| compound | symmetry | case | functional | remark | result |
|---|---|---|---|---|---|
| Ni3VHf2 | R-3m | - | DFT-HSE06 | doubtful: it includes the strain energy of another functional's geometry | enthalpy of formation -0.26 eV per atom |
| Ga2Si2S5O | Cm | - | DFT-PBEsol | - | Debye temperature derived from elastic moduli 428.4 K |
| HfZr3O8 | Pmm2 | +3% shear, axes [100] and [010] | rev-vdW-DF2 | - | average electron effective mass 0.80 m_0 |
| V4Ti | Fmmm | - | MACE-MPA-0 (machine-learned potential) | - | enthalpy of formation 0.04 eV per atom |